Simulation summary

FeNiB2(110) in Amm2, #38, 5.2 Å thick film by PBEsol → mean nearest-neighbour distance 1.923 angstrom, geometric slab thickness excluding atomic radii 4.058 angstrom, shortest interatomic distance d_min 1.782 angstrom
NbWS2Te2 in Cm, #8, two-dimensional structure, 1L by r²SCAN+D3(BJ) → mean nearest-neighbour distance 2.525 angstrom, thickness t measured between outermost atomic centres 3.375 angstrom, cell parameter a 3.447 angstrom, length of lattice vector b 5.980 angstrom
ordered Ta0.5Nb0.5N(11-20) in P-6m2, #187, 7.3 Å thick film by LDA → mean nearest-neighbour distance 2.116 angstrom, geometric slab thickness excluding atomic radii 5.662 angstrom, shortest interatomic distance d_min 2.022 angstrom
Fe2VSe4 in C2/m, #12, two-dimensional structure, 2L by rev-vdW-DF2 → mean nearest-neighbour distance 2.457 angstrom, thickness t measured between outermost atomic centres 9.553 angstrom, average spacing between adjacent layers 6.253 angstrom
ilmenite-type LiNbO3(0001) in R-3, #148, 9.4 Å thick film by PBEsol → mean nearest-neighbour distance 1.915 angstrom, geometric slab thickness excluding atomic radii 7.728 angstrom, shortest interatomic distance d_min 1.881 angstrom
AlCu in R-3m, (11-20) surface, 5.5 Å film by PBEsol → mean nearest-neighbour distance 2.477 angstrom, geometric slab thickness excluding atomic radii 4.050 angstrom, shortest interatomic distance d_min 2.438 angstrom
Fe2SeS, sheet by PBE (remark: doubtful) → mean nearest-neighbour distance 2.199 angstrom, thickness t measured between outermost atomic centres 2.805 angstrom, cell parameter a 5.138 angstrom, length of lattice vector b 5.142 angstrom, mean nearest-neighbour (NN) distance of sulfur for a coordination number of 4 2.163 angstrom, mean nearest-neighbour (NN) distance of selenium for a coordination number of 4 2.309 angstrom
murashkoite (FeP), (100) face, 7.6 Å thick film by PBEsol (remark: not the ground state) → mean nearest-neighbour distance 2.203 angstrom, geometric slab thickness excluding atomic radii 6.944 angstrom, shortest interatomic distance d_min 2.177 angstrom
α-Mg(0001), 15.4 Å thick film by PBEsol → mean nearest-neighbour distance 3.174 angstrom, geometric slab thickness excluding atomic radii 13.02 angstrom, shortest interatomic distance d_min 3.165 angstrom
Ge2TeSe in Pmc21, sheet, 1 layer by rev-vdW-DF2 → mean nearest-neighbour distance 2.625 angstrom, thickness t measured between outermost atomic centres 2.819 angstrom, cell parameter a 4.086 angstrom, length of lattice vector b 4.352 angstrom
B2 CeTe(110), 5.3 Å thick film by LDA → mean nearest-neighbour distance 3.203 angstrom, geometric slab thickness excluding atomic radii 2.919 angstrom, shortest interatomic distance d_min 3.203 angstrom
AuInSn(110) in I4mm, #107, 4.7 Å thick film by PBE → mean nearest-neighbour distance 2.953 angstrom, geometric slab thickness excluding atomic radii 2.541 angstrom, shortest interatomic distance d_min 2.940 angstrom
BiS2 in C2/m, (001) surface, 13.2 Å film by r2SCAN → mean nearest-neighbour distance 2.401 angstrom, geometric slab thickness excluding atomic radii 12.52 angstrom, shortest interatomic distance d_min 2.067 angstrom
orthorhombic ZnSiN2(100), 10.5 Å thick film by PBEsol → mean nearest-neighbour distance 1.764 angstrom, geometric slab thickness excluding atomic radii 8.993 angstrom, shortest interatomic distance d_min 1.645 angstrom
D022-TiGa3(100) in I4/mmm, #139, 5.7 Å thick film by PBE → mean nearest-neighbour distance 2.717 angstrom, geometric slab thickness excluding atomic radii 3.982 angstrom, shortest interatomic distance d_min 2.658 angstrom
ordered InP0.2As0.8(100) in I-4, #82, 14.3 Å thick film by PBEsol → mean nearest-neighbour distance 2.603 angstrom, geometric slab thickness excluding atomic radii 13.49 angstrom, shortest interatomic distance d_min 2.519 angstrom
PdPtSbI(11-20) in P3m1, #156, 6.3 Å thick film by PBE → mean nearest-neighbour distance 2.694 angstrom, geometric slab thickness excluding atomic radii 4.605 angstrom, shortest interatomic distance d_min 2.615 angstrom
ZrGeO4(001) in I41/a, #88, 7.9 Å thick film by PBEsol → mean nearest-neighbour distance 1.844 angstrom, geometric slab thickness excluding atomic radii 7.051 angstrom, shortest interatomic distance d_min 1.794 angstrom
Sr, (10-10) slab, ~7 Å thick, outermost Sr replaced by Ba by PBEsol → mean nearest-neighbour distance 4.114 angstrom, thickness t measured between outermost atomic centres 5.153 angstrom, nearest-neighbour distance from a substitution site to the rest of the slab 4.188 angstrom
wurtzite AlSb(10-10), 7.5 Å thick film by PBEsol → mean nearest-neighbour distance 2.632 angstrom, geometric slab thickness excluding atomic radii 5.615 angstrom, shortest interatomic distance d_min 2.593 angstrom
K2PtC2(11-20) in P-3m1, #164, 10.2 Å thick film by r2SCAN → mean nearest-neighbour distance 2.033 angstrom, geometric slab thickness excluding atomic radii 7.750 angstrom, shortest interatomic distance d_min 1.269 angstrom
zinc-blende AlP(110) in F-43m, #216, 9.7 Å thick film by PBEsol → mean nearest-neighbour distance 2.343 angstrom, geometric slab thickness excluding atomic radii 8.098 angstrom, shortest interatomic distance d_min 2.319 angstrom
ilmenite CdSnO3(0001) in R-3, #148, 15.0 Å thick film by PBEsol → mean nearest-neighbour distance 2.087 angstrom, geometric slab thickness excluding atomic radii 12.95 angstrom, shortest interatomic distance d_min 2.042 angstrom
B2 CoFe(110), 10.0 Å thick film by PBE → mean nearest-neighbour distance 2.432 angstrom, geometric slab thickness excluding atomic radii 8.118 angstrom, shortest interatomic distance d_min 2.375 angstrom
ordered Sc0.5In0.25Al0.25N(11-20) in R-3m, #166, 7.9 Å thick film by PBEsol → mean nearest-neighbour distance 2.078 angstrom, geometric slab thickness excluding atomic radii 6.668 angstrom, shortest interatomic distance d_min 1.923 angstrom
Ga3Al2PAs4 in R3m, (11-20) surface, 4.0 Å film by PBE → mean nearest-neighbour distance 2.391 angstrom, geometric slab thickness excluding atomic radii 2.566 angstrom, shortest interatomic distance d_min 2.307 angstrom
Nb5VN3(010) in Cm, #8, 4.6 Å thick film by PBE → mean nearest-neighbour distance 2.021 angstrom, geometric slab thickness excluding atomic radii 2.937 angstrom, shortest interatomic distance d_min 1.984 angstrom
Fe3Pt, (111) slab, ~9 Å thick, outermost Fe replaced by Mn by PBE → mean nearest-neighbour distance 2.625 angstrom, thickness t measured between outermost atomic centres 6.700 angstrom, nearest-neighbour distance from a substitution site to the rest of the slab 2.642 angstrom
MgTe, (11-20) slab, ~9 Å thick, outermost Te replaced by Se by PBEsol → mean nearest-neighbour distance 2.584 angstrom, thickness t measured between outermost atomic centres 6.586 angstrom, nearest-neighbour distance from a substitution site to the rest of the slab 2.509 angstrom
CSi2N4(010) in P21/m, #11, 4.1 Å thick film by PBEsol → mean nearest-neighbour distance 1.514 angstrom, geometric slab thickness excluding atomic radii 3.422 angstrom, shortest interatomic distance d_min 1.261 angstrom
AgAl(11-20) in P-6m2, #187, 7.4 Å thick film by PBE → mean nearest-neighbour distance 2.708 angstrom, geometric slab thickness excluding atomic radii 5.782 angstrom, shortest interatomic distance d_min 2.677 angstrom
Pd2Ni5(100) in C2/m, #12, 4.2 Å thick film by LDA → mean nearest-neighbour distance 2.367 angstrom, geometric slab thickness excluding atomic radii 3.150 angstrom, shortest interatomic distance d_min 2.297 angstrom